Relaxed structures from a DFT study of Cu on Al's site at the As core of the 90° Shockley partial in AlAs (F-43m)

They can include metastable forms and reference structures, such as a clean host or a free molecule. Learned potentials proposed many of the starting structures, and made any amorphous part.

The defect in the dipole's cell (Al287As288Cu, net moment 2 μB), relaxed in r2SCAN:
576
Lattice="19.6482 -19.728 0.0167 22.0094 19.728 -0.0284 0 0 16.0645" pbc="T T T"
As 20.434 -16.857 0.012
Al 22.725 -16.021 0.018
As 22.631 -13.56 0.01
Al 17.994 -12.747 0.01
As 10.987 -10.279 0.022
As 17.976 -10.278 0.005
Al 20.297 -9.457 0.004
As 20.342 -6.992 0.001
As 27.238 -6.986 -0.001
Al 29.55 -6.18 0.017
Al 8.618 -6.132 0.016
As 8.535 -3.662 0.018
As 29.634 -3.724 0.009
Al 3.817 -2.866 0.014
Al 1.105 0.414 0.017
As 35.458 2.809 -0.006
As 21.19 2.872 -0.009
Al 30.659 3.624 0.042
Al 23.531 3.711 -0.011
Al 37.766 3.684 -0.015
Al 16.678 3.753 -0.006
As 30.64 6.121 0.042
As 16.741 6.191 0.002
As 23.636 6.171 -0.004
Al 32.983 6.948 -0.007
Al 19.048 6.999 -0.003
Al 25.974 6.983 0.002
As 12.156 9.438 -0.011
As 19.065 9.448 0.004
As 26.003 9.452 0
Al 14.46 10.237 0.025
Al 21.368 10.282 -0.005
Al 28.332 10.277 0.012
As 21.326 12.74 -0.008
As 28.306 12.749 -0.005
Al 16.721 13.495 -0.002
Al 23.633 13.565 -0.011
As 23.519 16.025 -0.022
Al 18.877 16.836 -0.022
As 3.454 -0.418 0.081
Al 7.988 0.433 0.063
As 14.431 12.672 0.068
Al 31.956 -2.931 0.226
Al 14.07 0.636 0.161
As 32.514 -0.537 0.67
Al 11.521 0.648 1.528
As 34.776 -0.62 1.769
As 12.253 -3.606 1.869
As 28.859 -0.463 1.932
Al 24.375 0.426 1.928
As 10.959 2.984 1.936
As 16.974 -16.852 2.011
Al 19.28 -16.023 2.02
As 19.171 -13.563 2.016
As 26.062 -13.518 1.994
Al 14.466 -12.785 2.016
Al 21.478 -12.739 2.016
As 14.474 -10.294 2.012
As 21.451 -10.278 2.01
As 28.336 -10.262 1.996
Al 16.808 -9.465 2.015
Al 30.651 -9.501 2.007
Al 9.826 -9.421 2.032
Al 23.756 -9.443 2.01
As 30.646 -7.076 2.011
As 16.857 -6.989 2.016
As 23.792 -6.987 2.005
As 9.839 -6.92 2.023
Al 19.196 -6.172 2.01
Al 26.104 -6.171 2.001
Al 12.188 -6.099 1.956
As 5.041 -3.67 2.028
As 19.332 -3.706 2.011
As 26.205 -3.714 1.994
Al 35.153 -3.034 2.019
Al 14.68 -2.858 1.975
Al 21.677 -2.865 1.998
Al 28.519 -2.915 2
As 15.189 -0.429 2.043
As 22.013 -0.414 1.981
Al 17.508 0.421 1.999
Al 39.319 0.421 1.966
As 4.229 2.87 2.003
As 17.752 2.871 2.001
As 24.689 2.876 1.99
Al 34.18 3.551 2
Al 20.071 3.707 2
Al 27.07 3.67 1.99
Al 6.479 3.768 1.973
Al 13.233 3.829 1.998
As 27.139 6.145 2.008
As 34.143 6.064 1.997
As 13.293 6.25 2.005
As 20.175 6.162 2.005
Al 8.702 7.034 1.958
Al 15.607 7.003 2.013
Al 22.491 6.999 2.004
Al 29.488 6.957 2.047
As 15.613 9.438 2.029
As 29.51 9.448 2.024
As 22.523 9.46 2.005
Al 17.912 10.259 2.013
Al 24.843 10.287 2.006
As 17.872 12.705 2.015
As 24.815 12.754 2
Al 20.159 13.552 2.001
Al 27.135 13.59 2.005
As 20.044 16.006 1.986
Al 22.327 16.849 1.985
As 22.005 19.304 1.993
Al 32.94 -6.288 2.119
Al 7.362 -2.798 2.058
Al 4.658 0.428 2.058
As 31.753 2.775 2.133
As 7.058 -0.342 2.182
As 32.894 -3.867 2.253
Al 31.136 0.367 2.438
As 11.817 -0.421 3.734
Al 11.179 -2.81 3.932
As 38.132 -0.426 3.93
Al 27.717 0.413 3.888
Al 35.739 0.395 3.866
As 20.446 -16.855 4.027
Al 22.74 -16.024 4.033
As 15.673 -13.578 4.021
As 22.629 -13.568 4.024
Al 17.996 -12.752 4.022
Al 24.921 -12.733 4.018
As 10.989 -10.289 4.034
As 17.978 -10.285 4.019
As 24.885 -10.284 4.016
Al 20.299 -9.461 4.018
Al 27.186 -9.478 4.008
Al 13.314 -9.428 4.013
As 20.345 -6.998 4.014
As 27.189 -7.044 4.012
As 13.339 -6.93 3.994
Al 29.506 -6.319 4.019
Al 22.663 -6.162 4.011
Al 15.696 -6.143 4.019
Al 8.682 -6.032 4.035
As 29.494 -3.906 4.003
As 36.29 -3.777 4.048
As 15.8 -3.665 4.023
As 22.791 -3.703 4.005
As 8.71 -3.507 4.039
Al 3.801 -2.872 4.027
Al 18.188 -2.869 4.013
Al 25.116 -2.874 3.999
As 3.482 -0.416 4.034
As 18.539 -0.419 4.045
As 25.401 -0.419 3.973
Al 1.141 0.421 4.006
Al 14.087 0.428 4.041
Al 20.903 0.421 4.008
As 28.211 2.84 4.029
As 35.447 2.844 4
As 14.327 2.883 3.974
As 21.195 2.872 4.006
As 7.556 3.015 4.007
Al 16.631 3.706 4.005
Al 23.538 3.707 3.999
Al 37.784 3.682 3.984
Al 9.835 3.823 3.977
As 16.723 6.156 4.017
As 23.644 6.172 4.008
As 9.852 6.255 3.962
Al 32.989 6.938 4.011
Al 12.149 7.042 4.008
Al 19.032 6.98 4.012
Al 25.981 6.993 4.01
As 19.058 9.431 4.016
As 12.149 9.469 4.015
As 26.022 9.469 4.011
Al 14.468 10.221 4.046
Al 21.361 10.272 4.013
Al 28.353 10.312 4.022
As 21.321 12.73 4.008
As 28.359 12.804 4.009
Al 16.726 13.503 4.032
Al 23.627 13.559 4.005
As 23.509 16.018 3.994
Al 18.884 16.851 3.987
Al 30.634 3.609 4.133
As 30.644 6.101 4.079
As 14.451 12.648 4.088
Al 31.713 -3.03 4.252
Al 8.041 0.62 4.282
As 31.184 -0.618 4.797
Al 10.365 0.644 5.378
As 28.873 -0.613 5.786
As 34.818 -0.482 5.925
Al 39.309 0.415 5.939
As 10.973 2.963 5.94
As 16.958 -16.858 6.026
Al 19.273 -16.032 6.033
As 19.163 -13.57 6.034
As 26.062 -13.516 6.042
Al 14.507 -12.744 6.031
Al 21.472 -12.747 6.033
As 14.49 -10.267 6.019
As 21.443 -10.286 6.029
As 28.338 -10.261 6.019
Al 16.822 -9.454 6.025
Al 23.748 -9.454 6.022
Al 30.648 -9.482 6.043
Al 9.828 -9.426 6.042
As 16.867 -6.985 6.016
As 23.777 -7.002 6.022
As 9.84 -6.925 6.038
Al 19.204 -6.17 6.02
Al 26.088 -6.204 6.023
Al 12.187 -6.096 6.021
As 26.162 -3.756 6.02
As 5.016 -3.7 6.027
As 19.339 -3.708 6.012
As 12.248 -3.598 6.02
Al 28.477 -3.03 6.006
Al 21.682 -2.868 6.014
Al 35.129 -2.944 6.035
Al 7.327 -2.822 6.034
As 22.015 -0.418 6.013
Al 24.35 0.437 5.997
As 4.221 2.876 6.034
As 17.734 2.865 6.017
As 24.672 2.886 6.015
Al 20.062 3.698 6.013
Al 27.038 3.696 6.016
Al 34.276 3.674 6.048
Al 6.48 3.769 6.039
Al 13.247 3.769 5.965
As 34.192 6.146 6.024
As 13.289 6.205 6
As 20.17 6.156 6.019
As 27.13 6.164 6.027
Al 8.707 7.03 5.984
Al 15.598 6.989 6.026
Al 22.488 6.99 6.016
As 22.52 9.451 6.019
As 29.507 9.456 6.035
Al 17.914 10.244 6.026
Al 24.839 10.275 6.018
As 17.882 12.688 6.028
As 24.806 12.739 6.012
Al 20.164 13.555 6.015
Al 27.123 13.569 6.011
As 20.047 16.015 5.998
Al 22.333 16.856 6.001
As 22.024 19.315 5.98
As 30.643 -7.052 6.051
Al 32.948 -6.284 6.108
Al 14.658 -2.839 6.054
As 6.803 -0.412 6.139
As 15.003 -0.38 6.147
Al 4.509 0.42 6.085
Al 17.398 0.422 6.056
Al 29.479 6.97 6.064
As 15.612 9.426 6.051
As 32.907 -3.851 6.192
As 31.941 2.824 6.171
Al 32.595 0.439 6.493
As 10.353 -0.392 7.698
Al 10.862 -2.819 7.947
Al 27.946 0.414 7.924
Al 35.96 0.385 7.897
Al 9.868 3.802 7.946
As 20.434 -16.855 8.046
As 15.676 -13.569 8.045
As 22.63 -13.56 8.042
Al 17.999 -12.745 8.044
Al 24.914 -12.692 8.035
As 17.976 -10.277 8.038
As 24.897 -10.245 8.033
Al 13.321 -9.452 8.033
Al 20.298 -9.456 8.037
Al 27.206 -9.439 8.026
As 13.366 -6.971 8.009
As 20.341 -6.991 8.033
As 27.232 -6.99 8.033
Al 15.716 -6.17 8.029
Al 22.663 -6.16 8.032
Al 8.618 -6.133 8.048
As 36.281 -3.796 8.025
As 15.848 -3.704 8.023
As 22.794 -3.696 8.026
Al 3.819 -2.866 8.046
Al 18.214 -2.884 8.026
Al 25.123 -2.86 8.024
As 18.565 -0.436 8.017
As 25.546 -0.414 7.951
As 38.277 -0.436 7.979
Al 1.114 0.417 8.049
Al 20.895 0.422 8.009
As 35.47 2.823 8.047
As 7.632 2.892 8.021
As 21.189 2.873 8.022
As 28.24 2.858 8.004
As 14.352 3.031 8.016
Al 23.528 3.713 8.022
Al 37.792 3.691 8.023
Al 16.678 3.753 8.027
As 9.853 6.233 7.987
As 16.74 6.191 8.035
As 23.634 6.172 8.028
Al 32.988 6.948 8.041
Al 12.157 7.01 8.01
Al 19.048 6.998 8.029
Al 25.97 6.985 8.036
As 12.156 9.439 8.022
As 19.066 9.446 8.036
As 26.002 9.453 8.031
Al 21.369 10.28 8.027
Al 28.33 10.278 8.042
As 21.328 12.738 8.024
As 28.306 12.75 8.026
Al 16.725 13.49 8.029
Al 23.635 13.565 8.021
As 23.523 16.024 8.01
Al 18.887 16.829 8.011
Al 22.726 -16.021 8.051
As 10.987 -10.282 8.055
Al 29.545 -6.197 8.055
As 8.535 -3.663 8.05
As 29.611 -3.738 8.054
As 3.46 -0.417 8.113
Al 7.988 0.434 8.095
Al 30.648 3.614 8.144
As 30.648 6.106 8.07
Al 14.461 10.234 8.059
As 14.432 12.672 8.106
Al 14.068 0.636 8.193
Al 31.936 -3.007 8.269
As 32.475 -0.601 8.787
Al 11.521 0.648 9.56
As 34.78 -0.617 9.794
As 12.253 -3.606 9.901
As 26.063 -13.518 10.027
Al 21.478 -12.739 10.05
As 14.474 -10.294 10.047
As 21.451 -10.279 10.043
As 28.336 -10.262 10.03
Al 16.808 -9.465 10.049
Al 30.651 -9.501 10.042
Al 23.756 -9.444 10.044
As 30.646 -7.076 10.049
As 16.857 -6.99 10.049
As 23.791 -6.988 10.039
Al 19.196 -6.172 10.043
Al 26.103 -6.173 10.039
Al 12.188 -6.099 9.989
As 19.331 -3.706 10.043
As 26.202 -3.716 10.032
Al 14.68 -2.858 10.008
Al 21.676 -2.865 10.032
As 28.857 -0.47 9.979
As 22.009 -0.414 10.011
Al 17.508 0.421 10.032
Al 24.369 0.428 9.965
Al 39.332 0.425 10.008
As 4.229 2.87 10.037
As 17.752 2.871 10.033
As 24.688 2.878 10.019
As 10.959 2.984 9.968
Al 20.07 3.707 10.032
Al 27.069 3.673 10.041
Al 6.48 3.768 10.006
Al 13.234 3.829 10.03
As 27.138 6.147 10.038
As 34.144 6.064 10.041
As 13.293 6.25 10.038
As 20.175 6.162 10.038
Al 8.703 7.034 9.991
Al 15.607 7.003 10.046
Al 22.491 6.999 10.038
As 29.51 9.448 10.049
As 22.523 9.46 10.038
Al 17.913 10.257 10.044
Al 24.843 10.287 10.039
As 17.873 12.703 10.045
As 24.816 12.754 10.033
Al 20.161 13.549 10.033
Al 27.135 13.591 10.037
As 20.048 16.004 10.019
Al 22.331 16.848 10.016
As 22.014 19.303 10.022
As 16.975 -16.85 10.053
Al 19.282 -16.022 10.056
As 19.171 -13.562 10.051
Al 14.467 -12.785 10.057
Al 9.826 -9.421 10.067
As 9.839 -6.92 10.054
As 5.042 -3.669 10.061
Al 35.146 -3.047 10.053
Al 28.516 -2.92 10.062
Al 7.363 -2.797 10.091
As 15.188 -0.428 10.075
Al 4.659 0.428 10.092
Al 34.18 3.553 10.07
Al 29.488 6.957 10.081
As 15.613 9.438 10.063
Al 32.938 -6.285 10.158
As 7.06 -0.342 10.214
As 31.755 2.767 10.198
As 32.887 -3.863 10.31
Al 31.102 0.369 10.592
As 11.816 -0.42 11.766
As 38.133 -0.431 11.947
Al 27.714 0.411 11.944
As 24.886 -10.284 12.049
Al 27.187 -9.476 12.042
Al 13.313 -9.426 12.049
As 20.344 -6.999 12.046
As 27.192 -7.042 12.047
As 13.34 -6.929 12.026
Al 22.662 -6.162 12.045
As 29.517 -3.898 12.046
As 22.79 -3.703 12.038
Al 18.188 -2.869 12.046
Al 25.114 -2.871 12.038
Al 11.179 -2.81 11.965
As 25.394 -0.418 12.001
Al 1.14 0.419 12.042
Al 20.903 0.421 12.041
Al 35.729 0.381 11.977
As 14.327 2.883 12.006
As 21.195 2.872 12.038
As 7.556 3.014 12.039
Al 16.632 3.706 12.037
Al 23.538 3.706 12.032
Al 37.765 3.676 12.027
Al 9.835 3.823 12.009
As 16.723 6.156 12.05
As 23.646 6.171 12.04
As 9.852 6.255 11.995
Al 12.149 7.042 12.04
Al 19.033 6.98 12.045
Al 25.983 6.993 12.045
As 19.057 9.432 12.049
As 12.149 9.468 12.049
As 26.022 9.47 12.043
Al 21.361 10.272 12.046
As 21.321 12.73 12.041
As 28.359 12.803 12.04
Al 23.626 13.559 12.038
As 23.509 16.018 12.028
Al 18.881 16.849 12.016
As 20.446 -16.855 12.061
Al 22.74 -16.024 12.066
As 15.671 -13.582 12.058
As 22.629 -13.568 12.057
Al 17.992 -12.754 12.057
Al 24.921 -12.733 12.051
As 10.99 -10.286 12.067
As 17.978 -10.287 12.052
Al 20.298 -9.462 12.051
Al 29.509 -6.307 12.057
Al 15.697 -6.142 12.051
Al 8.682 -6.031 12.067
As 36.291 -3.783 12.076
As 15.8 -3.664 12.055
As 8.71 -3.506 12.072
Al 3.8 -2.872 12.06
As 3.481 -0.417 12.066
As 18.54 -0.419 12.077
Al 14.087 0.429 12.073
As 28.219 2.841 12.059
As 35.436 2.833 12.057
As 30.638 6.116 12.103
Al 32.986 6.94 12.061
Al 14.466 10.226 12.079
Al 28.354 10.312 12.052
As 14.449 12.652 12.125
Al 16.725 13.504 12.06
Al 30.658 3.625 12.231
Al 31.711 -2.936 12.309
Al 8.041 0.619 12.316
As 31.291 -0.537 12.932
Al 10.365 0.644 13.412
As 28.893 -0.612 13.803
As 16.867 -6.985 14.049
As 19.338 -3.708 14.045
Al 28.478 -3.009 14.035
Al 21.681 -2.868 14.047
As 34.748 -0.509 13.954
As 22.015 -0.419 14.045
Al 24.351 0.435 14.032
Al 39.292 0.405 13.977
As 17.735 2.865 14.049
As 24.672 2.884 14.046
As 10.973 2.963 13.972
Al 20.064 3.698 14.046
Al 27.042 3.691 14.046
Al 13.247 3.769 13.998
As 13.289 6.204 14.033
Al 8.706 7.031 14.017
Al 22.49 6.989 14.049
As 24.805 12.738 14.045
Al 20.16 13.557 14.047
Al 27.124 13.567 14.044
As 20.043 16.015 14.031
Al 22.328 16.856 14.034
As 22.015 19.314 14.012
As 16.953 -16.864 14.06
Al 19.265 -16.036 14.066
As 19.162 -13.573 14.066
As 26.062 -13.516 14.074
Al 14.493 -12.747 14.065
Al 21.47 -12.748 14.065
As 14.49 -10.267 14.052
As 21.442 -10.288 14.061
As 28.339 -10.261 14.051
Al 16.82 -9.454 14.058
Al 23.747 -9.455 14.054
Al 30.648 -9.479 14.076
Al 9.828 -9.422 14.075
As 30.646 -7.051 14.084
As 23.777 -7.003 14.055
As 9.841 -6.922 14.071
Al 32.943 -6.258 14.141
Al 19.204 -6.17 14.052
Al 26.088 -6.202 14.056
Al 12.187 -6.094 14.053
As 26.166 -3.757 14.052
As 5.016 -3.701 14.06
As 12.249 -3.596 14.053
Al 35.137 -2.911 14.062
Al 7.325 -2.823 14.067
Al 14.658 -2.838 14.086
Al 4.506 0.419 14.119
Al 17.4 0.422 14.089
As 4.221 2.876 14.067
Al 34.181 3.632 14.086
Al 6.48 3.768 14.071
As 34.191 6.129 14.057
As 20.17 6.156 14.052
As 27.132 6.162 14.058
Al 15.598 6.99 14.057
Al 29.481 6.977 14.095
As 15.611 9.427 14.082
As 22.52 9.451 14.052
As 29.507 9.463 14.067
Al 17.913 10.247 14.058
Al 24.84 10.274 14.051
As 17.879 12.69 14.06
As 32.914 -3.837 14.222
As 6.801 -0.412 14.173
As 15.004 -0.38 14.179
As 31.895 2.767 14.193
Cu 32.653 0.491 14.563
As 10.352 -0.392 15.731
Al 27.962 0.407 15.911
Al 35.906 0.359 15.884
As 13.367 -6.969 16.041
Al 25.123 -2.856 16.049
Al 10.862 -2.819 15.979
As 25.551 -0.413 15.985
As 38.252 -0.436 16.014
Al 20.898 0.422 16.042
As 28.242 2.855 16.033
As 14.352 3.031 16.049
Al 9.868 3.801 15.978
As 9.853 6.232 16.019
Al 12.157 7.009 16.042
As 15.675 -13.572 16.073
Al 24.914 -12.691 16.067
As 24.899 -10.244 16.065
Al 13.32 -9.451 16.063
Al 27.207 -9.435 16.057
Al 15.716 -6.169 16.061
Al 22.663 -6.159 16.063
As 36.278 -3.799 16.056
As 15.849 -3.703 16.055
As 22.794 -3.696 16.058
Al 18.214 -2.883 16.058
As 18.567 -0.435 16.051
As 7.632 2.891 16.054
